DFT results

Within transition-state theory on ωB97M-V//r2SCAN+rVV10, the reaction O-AlMeCl* + H2O → O-AlCl(OH)* + CH4 (co-reactant's ligand exchange; following O-H* + AlMe2Cl → O-AlMeCl* + CH4; the grafted Al is bonded to one O and one OH of the surface) on a-InGaZnO₄ surface, OH coverage 6.9 nm⁻² (1.16 nm² cell) (remark: r2SCAN+rVV10 missed its lab check on barriers; a higher saddle may lie on the way; one patch of a glass that a learned potential made; other bonds change too; the barrier may be largely the molecule's release from another site) is found to have a log₁₀ of the rate of crossing the barrier from the gas, per free site, in s⁻¹, at p = 1 Torr and T = 200 °C of -2.2, a log₁₀ of the rate of crossing the barrier from the gas, per free site, in s⁻¹, at p = 1 Torr and T = 300 °C of -1.4, a log₁₀ of the rate of crossing the barrier from the gas, per free site, in s⁻¹, at p = 1 Torr and T = 400 °C of -0.8, a base-10 logarithm of the rate constant (s⁻¹) at 100 °C, with the adsorbed state as the initial state of -3.8, a base-10 logarithm of the rate constant (s⁻¹) at 200 °C, with the adsorbed state as the initial state of -0.3 and a base-10 logarithm of the rate constant (s⁻¹) at 300 °C, with the adsorbed state as the initial state of 2.0.
Be on Hf's site in monoclinic HfO2 in P21/c (in its lowest form at each charge) was studied in hybrid DFT (HSE06) (remark: not checked against measurements), where its formation energy change ΔE_form at the VBM for defect charge -2 and a -1.5% hydrostatic change in cell volume equals 95 meV, its formation energy change ΔE_form at the VBM for defect charge -2 and a +1.5% hydrostatic change in cell volume equals -63 meV, its change in defect formation energy at -2% biaxial strain in the (001) plane for charge state -2, with the Fermi level at the VBM equals 156 meV, its change in defect formation energy at +2% biaxial strain in the (001) plane for charge state -2, with the Fermi level at the VBM equals -172 meV, its change in defect formation energy at -1% strain under uniaxial stress along [100], charge state -2, Fermi level at the VBM equals 113 meV and its change in defect formation energy at +1% strain under uniaxial stress along [100], charge state -2, Fermi level at the VBM equals -113 meV.
The reaction MoCl5 → MoCl4(CH3)* + Cl* (in which the surface's Si-C bond parts, with what it took from the surface in brackets) on amorphous SiO2 with 4.1 Si-CH3 per nm² (1.45 nm² cell, gas at 10 Pa) was studied in transition-state theory on r2SCAN+rVV10 (remark: this method missed its lab check on sticking probabilities; may include the release of crowding strain; one patch of a glass that a learned potential made; the slab may have a lower form), where its Arrhenius activation energy of the reaction from the adsorbed state at 250 °C equals 2.13 eV, its log10 of the attempt frequency for reaction from the adsorbed state in s⁻¹ at 250 °C equals 11.4, its log10 k_fwd (k_fwd in s⁻¹, adsorbed reactant) at 250 °C equals -9.1, its log k_b (base 10, backward reaction, s⁻¹) at 250 °C equals -8.9 and its log10 of the reactive sticking probability at 250 °C equals -21.9.
Within optB88-vdW//rev-vdW-DF2, the reaction MoH2Cp2* → MoH2(cyclo[CCHCHCHCH])(Cp)* + H* on Mo(110) precovered with 11.4 NH per nm² (1.75 nm² cell) (remark: the same calculation in rev-vdW-DF2 missed its lab check on clean surfaces' barriers; the layer rearranges into a higher form than its reference, and a lower one may exist; the barrier may be too low, as DFT didn't follow the whole path; it binds differently on the clean surface) is found to have a change in transition-state energy from the clean surface, with both energies relative to the gas of 4.13 eV.
Within r2SCAN+rVV10, a freestanding (101̄0)-oriented film of wurtzite GaN (P63mc, 6 cation layers thick) (2×1 cell, with 1 NH3 taken up on each face per 33 Å² cell) (remark: not checked against measurements) is found to have a surface energy σ (mean of both faces, relative to the crystal and free NH3 at 0 K) of 1.03 J m⁻², a formation energy from bulk wurtzite (P63mc) and free NH₃ molecules at 0 K of 177.1 meV per cation and an average adsorption energy E_ads per NH₃ molecule, referenced to the clean slab (negative if favourable) of -2.196 eV.
Within r2SCAN+rVV10//rev-vdW-DF2, an adlayer of atomic N on Ni-terminated δ-Ni2Si(100) (axes b < a < c) (1.05 nm² cell) (remark: not checked against measurements; the surface itself rearranges; at best metastable in rev-vdW-DF2; may be far too high, as forms that rebuild the surface were set aside) is found to have an average formation energy per adsorbed species at 11.5 per square nanometre, relative to N₂ in the gas phase of 0.63 eV.
Ti_Si in Si (net spin 0 μB at charge 0 and 1 μB at charge -1) was studied in DD-r2SCAN (remark: from an extrapolated curve; such barriers missed their lab check, and real ones can be far lower), where its classical electron capture barrier at charge 0 from the configuration coordinate diagram equals 0.19 eV.
Within RPBE//rev-vdW-DF2, the reaction SiClI2* → SiI2* + Cl* on Si-terminated CoSi2(111) is found to have an activation energy from the adsorbed reactant of 0.31 eV.
the reaction OOH* → OH* + O* on Ru(0001) was studied in rev-vdW-DF2 (remark: not checked against measurements; a bond is so stretched that an adsorbate may be little more than its pieces), where its surface reaction energy ΔE, each adsorbate in its own cell equals -3.78 eV.
The band of the antisymmetric C-H stretch of CH3 bonded to O (5 modes per cell) at the reacting site after the step N-H* + Hf(OMe)4 → N-Hf(OMe)3* + MeOH on β-Si3N4(0001) with 6.0 NH2 and 6.0 NH per nm² (1.5 nm² cell) was studied in r2SCAN+rVV10 (remark: such values missed their lab check in r2SCAN+rVV10; the product may have lower forms), where its intensity-weighted centroid of the harmonic frequencies equals 2989 1/cm, its anharmonic vibrational frequency in the Morse approximation equals 2854 1/cm and its harmonic frequency of the deuterated isotopologue (D replacing H) equals 2215 1/cm.
Within ωB97M-V//ωB97X-D3(BJ), gaseous WCl3 (name: tungsten trichloride) is found to have a ground-state 2S + 1 value of 4.
A free-standing 1.16 nm thick (100) film of Ir in Fm-3m (6 atomic layers, with 6.7 H atoms/nm² adsorbed in an ordered layer on the top face, 300 K, current along [011]) was studied in RPBE on rescaled r2SCAN geometries (remark: not checked against measurements), where its Sharvin conductance per width G_Sh/W at a Fermi-level offset of -0.2 eV equals 21.2 G₀/nm, its Sharvin conductance per width G_Sh/W at a Fermi-level offset of -0.1 eV equals 19.7 G₀/nm, its Sharvin conductance per width G_Sh/W at a Fermi-level offset of +0.1 eV equals 19.1 G₀/nm and its Sharvin conductance per width G_Sh/W at a Fermi-level offset of +0.2 eV equals 19.9 G₀/nm.
gaseous WOBr⁺ (triplet, cation of: bromooxotungsten) was studied in ωB97X-D3(BJ), where its ZPE equals 0.103 eV.
Within LAK ΔSCF on r2SCAN geometries, an O atom (neighbours Ga at 1.86 Å (which has 4 O), Ga at 1.98 Å (5 O), In at 2.19 Å (6 O)) in a-In–Ga–Zn–O with cation ratio In:Ga:Zn = 2:1:1 (defect-free, quenched sample 6) (remark: not checked against measurements; a learned potential made the glass) is found to have an O 1s core-level binding energy shift relative to the O average in the defect-free film of 0.17 eV.
Within DFT (r2SCAN), an extra W atom in amorphous TaN (relaxed from the largest voids, mean over sites) (remark: this method missed its lab check; a learned potential made the glass; other atoms move most in some hops; the glass settled further at some sites; some hops end in hardly any well; single hops understate the barrier to diffusion) is found to have an E_m of the easiest single hop of 1.94 eV and an E_sol at the saddle point of the easiest hop, referenced to bulk W of 3.25 eV.
An O atom (bonded to 3 In; 3.89 Å from the defect) at interstitial H (charge +1; as a hydroxyl; nearest metals In at 2.4 Å, In at 2.6 Å, Ga at 2.6 Å, Ga at 2.6 Å and Zn at 2.7 Å) in amorphous In-Ga-Zn oxide (In:Ga:Zn = 3:2:1) was studied in DFT (r2SCAN) (remark: such values missed their lab check; a learned potential made the glass), where its ¹⁷O quadrupolar coupling constant C_Q equals 4.68 MHz and its η_Q equals 0.27.
Ti_Zn with added H near the a-Al₂O₃/a-InGaZn₄O₇ interface (2.3 Å into the amorphous InGaZn4O7 from interface 1) was studied in TASK (remark: one site in one model; a metastable level in HSE06; the glass itself may hold the carrier; includes a wider rearrangement of the stack; a lower state of another sort isn't counted; the same calculation in HSE06 missed its lab check), where its +2/+1 CTL referenced to the VBM of amorphous InGaZn₄O₇ equals 1.80 eV.
Within DFT (r2SCAN), an O atom (bonded to 3 Ga; 3.79 Å from the defect) (the higher in shift of 2 such) at interstitial H (charge -1; as H on metal; nearest metals Ga at 1.6 Å, Ga at 2.0 Å, Ga at 2.7 Å, Ga at 2.8 Å and Ga at 3.2 Å) in amorphous Ga2O3 (remark: not checked against measurements; a learned potential made the glass; usually not the lowest form at this charge; without the cell's charged background, about 0.2 eV higher per unit of positive charge; with the core hole its sign may differ) is found to have an O 1s binding energy shift in the initial-state approximation, relative to the O mean in the pristine film of 0.22 eV and an O 1s binding energy shift in the initial-state approximation, relative to the same atom without the defect of -0.03 eV.
Within RPBE//rev-vdW-DF2, *CH₂CCH decomposition to *CH₂C + *CH over the Ni/Si-terminated (010) facet of NiSi (lattice constants b < a < c) (remark: not checked against measurements) is found to have a surface reaction energy ΔE, each adsorbate in its own cell of 0.05 eV.
gaseous CoBr(CO)3 (name: bromotricarbonylcobalt) was studied in B2GP-PLYP-D3(BJ)//ωB97X-D3(BJ) (remark: not checked against measurements; spin-contaminated), where its vertical electron detachment energy of the anion equals 2.12 eV.
An O atom (bonded to 2 Hf at 2.03 to 2.17 Å and 1 Zr at 2.12 Å; 5.8 Å into the orthorhombic Hf0.5Zr0.5O2 from the interface) in a stack of o-Hf₀.₅Zr₀.₅O₂(100) on a-Al₂O₃ was studied in PBEsol ΔSCF on HSE06 geometries (remark: atoms' shifts narrowly missed their lab check; one small model of the interface; the alloy is an ordered stand-in), where its ΔBE(O 1s) vs. the o-Hf₀.₅Zr₀.₅O₂ interior mean equals -0.18 eV, its initial-state part of the O 1s shift (relative to the mean line inside the orthorhombic Hf0.5Zr0.5O2) equals -0.19 eV and its final-state (screening) part of the O 1s shift (relative to the mean line inside the orthorhombic Hf0.5Zr0.5O2) equals 0.01 eV.
a 5-layer stack of BN in Ab Bc Ab Bc Cb stacking (sites lettered from the bottom, anions in capitals) was studied in optB86b-vdW (remark: not checked against measurements), where its interlayer gap d between layers 1 and 2 from the bottom, measured between facing atomic planes equals 3.258 Å, its interlayer gap d between layers 2 and 3 from the bottom, measured between facing atomic planes equals 3.247 Å, its interlayer gap d between layers 3 and 4 from the bottom, measured between facing atomic planes equals 3.248 Å and its interlayer gap d between layers 4 and 5 from the bottom, measured between facing atomic planes equals 3.275 Å.
Within DFT (r2SCAN), Co on Ti's site in tetragonal BaTiO3 in P4mm (remark: the perfect host is probably unstable at 0 K; this charge state isn't settled) is found to have a d_NN(Co–O) at q = +1 of 1.78 Å, a Co displacement from the ideal lattice site, charge state +1 of 0.06 Å, a d_NN(Co–O) at q = 0 of 1.81 Å and a Co displacement from the ideal lattice site, charge state 0 of 0.10 Å.
the aqueous cleavage of the Si-O bond of Si(CH(CH3)2)(OH)2-OSiH3 (a cluster model of a low-k film or a silane's monolayer) by water (3 further explicit waters, in pure water, associative path) was studied in B3LYP-D4/C-PCM (remark: this method missed its lab check), where its free-energy increase ΔG at 25 °C between the two states identified by ωB97M-V as setting the barrier equals 117.6 kJ/mol.